Calculated properties

r2SCAN+rVV10 run on hydroxyl-covered (0001) face of alpha-Al2O3 bearing 15.3 bridged OH groups per square nanometre, C atom (in C6H17HfN2O; bonded to 3 H and C; one of 2 alike) of the adsorbed product of the step O-Hf(NEtMe)3* + H2O → O-Hf(NEtMe)2(OH)* + HNEtMe (earlier: Hf(NEtMe)4 binds at O-H and loses NEtMe as HNEtMe), adsorption density 0.73 nm⁻² (remark: the product may have lower forms) finished: bond length C-H = 1.09 Å, bond length C-C = 1.53 Å, height above the adsorbate-free surface's top heavy atom = 3.2 Å
PBEsol run on tetragonal (P42/nmc) HfO2 with Sn on 6.25% of the cation sites and uncompensated vacancies on 3.12% of the O sites, stress-free, one quasi-random Hf30Sn2O62 cell (remark: the same calculation in r2SCAN+rVV10 missed its lab check) finished: energy relative to the polar Pca21 phase = 44.1 meV per formula unit
PBEsol on r2SCAN geometries run on interstitial Li solute atom in hydrogen-containing amorphous silicon nitride (SiN:H, 20% H), charge state q = +1, arithmetic mean over cells (remark: not checked against measurements; the glass is a bond-switching model) finished: barrier to migrate 10 Å from its lowest site = 1.09 eV
r2SCAN run on SiC(10-10) (space group P63mc, hexagonal), 4H polytype, 16.0 Å slab, relaxed in the 1×1 cell, cut between atomic planes 0.89 Å apart, with Si and C outermost on both sides (remark: may be a surface state) finished: depth of the highest filled level below the vacuum level = 5.23 eV
LC-ωPBE-D3(BJ)/SMD//B3LYP-D4 run on Ge-Te hydrolysis step in acidic wet etching of GeTe (modeled by the GeH2(OH)-TeGeH3 cluster) with aqueous H3O⁺, 3 further explicit waters, etchant at 1 mol/L, a second alternative to the lowest path found, direct path with no adduct (remark: this method missed its lab check; the vibrations don't confirm a saddle; probably too high, as the hydronium must stay beside the bond) finished: Gibbs energy barrier at 25 °C (largest rise from the reactants or any minimum reached first) = 108.9 kJ/mol
PBEsol ΔSCF on r2SCAN+rVV10 geometries run on surface-hydroxylated m-HfO2(-111) (2.3 OH_t and 2.3 OH_br per nm²), F atom (in F5W; bonded to W, and to Hf of the surface; F-W 2.11 Å, F-surface Hf 2.09 Å) of the adsorbed product of the step O-H* + WF6 → O-WF5* + HF, adsorption density 0.76 nm⁻² (remark: not checked against measurements; the product may have lower forms) finished: core-level F 1s binding-energy shift (relative to F bonded to W in gaseous WF6) = -3.08 eV
r2SCAN+rVV10 run on trisilylamine adsorbed on Ru(0001), with a full layer of H in fcc hollows, coverage 0.99 per nm², intact finished: shortest nonbonded distance from adsorbate H to surface Ru = 3.36 Å
B3LYP-D4/C-PCM run on the first transition state in the aqueous cleavage of the In-P bond of In(OH)2(H2O)-PH2 (a cluster model of InP) by acetic acid, 3 further explicit waters, etchant at 1 mol/L, a path on which the metal first binds the new group; at this point: 2 In-O bonds form finished: In-P distance (bond to the leaving group) = 2.527 Å, magnitude of the imaginary frequency = 88 cm-1
r2SCAN+rVV10 run on Al-doped orthorhombic Pbcn HfO2 with 18.8% of cation sites doped and charge-compensating O vacancies on 4.69% of O sites, stress-free, Hf26Al6O61 SQS supercell, one configuration finished: volume per cation site = 34.75 Å³
r2SCAN run on wurtzite ZnO, phosphorus replacing oxygen (P(O)), charge -1, atom: P with 4 Zn at 2.21 Å, part of the defect finished: Bader charge of P (ground state) = -0.95 e
optB88-vdW//r2SCAN+rVV10 run on amorphous SiO2 film surface with an areal OH density of 4.1/nm², reaction O-H* + HfI4 → O-HfI3* + HI at a full inhibitor layer of (dimethylamino)trimethylsilane (bound by SiMe3(NMe2) + H* → SiC3H9* + C2H7N; 2.8 per nm²), less one molecule per cell,, 1.45 nm² of surface per supercell (remark: not checked against measurements; one patch of a glass that a learned potential made; the slab has a lower form) finished: transition-state energy (relative to the separated reactants) = -0.18 eV, activation barrier (from the adsorbed state) = 0.62 eV, shift of the transition-state energy by the inhibitor (inhibited less uninhibited surface, each at its best site) = 0.69 eV, reaction energy (from the separated reactants to the adsorbed products) = -0.57 eV, reaction energy (from the separated reactants to the separated products) = -0.18 eV
r2SCAN+rVV10 run on adsorption structure of InCl3 on bare, non-hydroxylated β-Ga2O3(010), molecular adsorption, coverage 0.73 nm⁻² (remark: partly dissociated, with a bond stretched by over 18%; the surface is metastable, as it has a lower form; a bond of the surface opens) finished: net Bader charge on the adsorbate = 0.08 e, vacuum level shift on adsorption = 0.14 eV